Calculated properties

the gas-phase reaction HfBr4 + H2O → HfBr3(OH) + HBr by ωB97M-V//PBE0-D3(BJ) (remark: not checked against measurements) => reaction enthalpy ΔHr at T = 298 K 5.6 kJ/mol, ΔrG (298 K, 1 bar) -1 kJ/mol, ΔrG (500 K, 1 bar) -7 kJ/mol, ΔrG (700 K, 1 bar) -14 kJ/mol
gas-phase reaction Ta(CH3O)5 → Ta(CH3O)3(HCHO) + CH3OH by optB88-vdW//PBE0-D3(BJ) (remark: not checked against measurements) => reaction enthalpy ΔrH at T = 298 K 189.0 kJ/mol
gas-phase reaction BH2Me → BH + CH4 by r2SCAN-D4//PBE0-D3(BJ) (remark: not checked against measurements; the program warned about an electronic state) => reaction enthalpy ΔHr at T = 298 K 371.9 kJ/mol
gas-phase conversion of AlCl3 to Al(SiHCl2)Cl2 via silylation by SiH2Cl2 with release of HCl by PBE0-D3(BJ)//ωB97X-D3(BJ) (remark: not checked against measurements) => enthalpy change of the reaction at 298 K 135.7 kJ/mol
the gas-phase reaction Al(CH3CH(CH2)CH3)2F → Al(CH3CH(CH2)CH3)(CH3)F + CH3CHCH2 by RPBE//PBE0-D3(BJ) (remark: not checked against measurements) => reaction enthalpy ΔrH at T = 298 K 35.9 kJ/mol
abstraction reaction NbBr5 + SiH3 → NbBr4 + SiH3Br in the gas phase by PW6B95-D3(BJ)//ωB97X-D3(BJ) (remark: the same calculation in ωB97M-V missed its lab check on transition metals' reaction enthalpies) => enthalpy change of the reaction at 298 K -174.3 kJ/mol
gas-phase reaction AlH(N(CH3)2)2 → AlH(N(CH3)2) + N(CH3)2 by optB88-vdW//PBE0-D3(BJ) (remark: not checked against measurements) => reaction enthalpy ΔrH at T = 298 K 358.5 kJ/mol
homogeneous gas reaction in which NiCl2 and BH3 swap ligands to yield NiHCl and BH2Cl by r2SCAN-D4//ωB97X-D3(BJ) (remark: not checked against measurements) => enthalpy change of the reaction at 298 K 55.8 kJ/mol
gas-phase reaction Al(N(CH3)2)2(EtCp) → Al(N(CH3)2)(EtCp) + N(CH3)2 by optB88-vdW//PBE0-D3(BJ) (remark: not checked against measurements) => reaction enthalpy ΔrH at T = 298 K 333.4 kJ/mol
the gas-phase reaction BH2(CF3) → BH + CHF3 by PBE0-D3(BJ) (remark: not checked against measurements) => reaction enthalpy ΔHr at T = 298 K 352.0 kJ/mol, entropy change of the reaction at 298 K and 1 bar 126 J/(mol K)
homogeneous gas reaction in which MoF6 and Zn(C2H5)2 swap ligands to yield Mo(C2H5)F5 and Zn(C2H5)F by PBE0-D3(BJ)//ωB97X-D3(BJ) (remark: not checked against measurements) => enthalpy change of the reaction at 298 K -12.3 kJ/mol
the gas-phase reaction WF6 + SiF(OH)(OSiH3)2 → W(OSiF(OSiH3)2)F5 + HF, second reactant: a molecular model of a silanol beside a fluoride; surface modeled: silica by r2SCAN-D4//ωB97X-D3(BJ) (remark: not checked against measurements) => enthalpy change of the reaction at 298 K 0.1 kJ/mol
gas-phase reaction Si(CH3)3(OCH3) + Si(OH)3(Si(OH)3) → Si(CH3)3(Si(OH)3) + Si(OH)3(OCH3), second reactant: a molecular model of an oxygen vacancy, which is an Si-Si bond; surface modeled: silica by r2SCAN-D4//ωB97X-D3(BJ) (remark: not checked against measurements) => enthalpy change of the reaction at 298 K -15.0 kJ/mol
gas-phase reaction SiBr3Cl → SiBr3 + Cl by optB88-vdW//PBE0-D3(BJ) (remark: not checked against measurements) => reaction enthalpy ΔrH at T = 298 K 411.5 kJ/mol
gas-phase reaction AlH2(Me-amd) → AlH2(CH3NC(CH3)NCH2) + H, Me-amd: N,N'-dimethylacetamidinate by r2SCAN+rVV10//PBE0-D3(BJ) (remark: not checked against measurements) => reaction enthalpy ΔrH at T = 298 K 344.0 kJ/mol
the gas-phase oxidative addition Ni(PF3)3 + H2 → NiH2(PF3)3 by PBE0-D3(BJ)//ωB97X-D3(BJ) (remark: the same calculation in ωB97M-V missed its lab check on transition metals' reaction enthalpies; a species has a lower, rearranged form) => enthalpy change of the reaction at 298 K -1.9 kJ/mol
the gas-phase reaction CH3CH2OH + SiCl(OSiH3)3 → HCl + Si(OSiH3)3(OCH2CH3), second reactant: a molecular model of a chloride; surface modeled: silica by PW6B95-D3(BJ)//ωB97X-D3(BJ) (remark: not checked against measurements) => enthalpy change of the reaction at 298 K -19.6 kJ/mol
SiF4 + SiH2 → SiH2FSiF3 (insertion, gas phase) by r2SCAN-D4//ωB97X-D3(BJ) => enthalpy change of the reaction at 298 K -204.7 kJ/mol
gas-phase abstraction MoH2Cp2 + OH → MoHCp2 + H2O by PW6B95-D3(BJ)//ωB97X-D3(BJ) (remark: the same calculation in ωB97M-V missed its lab check on transition metals' reaction enthalpies) => enthalpy change of the reaction at 298 K -207.6 kJ/mol
gas-phase reaction MoF6 + C6H5OH → Mo(OC6H5)F5 + HF, second reactant: a molecular model of a phenolic hydroxyl; surface modeled: an oxidised carbon mask, or a resist by PW6B95-D3(BJ)//ωB97X-D3(BJ) (remark: not checked against measurements) => enthalpy change of the reaction at 298 K -33.9 kJ/mol
gas-phase reaction Mg(NiPr2)2 → Mg(NHiPr)(NiPr2) + propene by CCSD(T)//PBE0-D3(BJ) (remark: not checked against measurements) => reaction enthalpy ΔHr at T = 298 K 77.3 kJ/mol
gas-phase reaction BiH2(NEtMe) → BiH3 + MeN=CHMe by CCSD(T)//PBE0-D3(BJ) (remark: not checked against measurements) => reaction enthalpy ΔHr at T = 298 K 47.7 kJ/mol
gas-phase reaction AlCl2(OMe) → AlHCl2 + HCHO by ωB97M(2)//PBE0-D3(BJ) (remark: not checked against measurements) => reaction enthalpy ΔHr at T = 298 K 209.4 kJ/mol
gas-phase reaction NbF5 → NbF4 + F by optB88-vdW//PBE0-D3(BJ) (remark: not checked against measurements) => reaction enthalpy ΔrH at T = 298 K 555.5 kJ/mol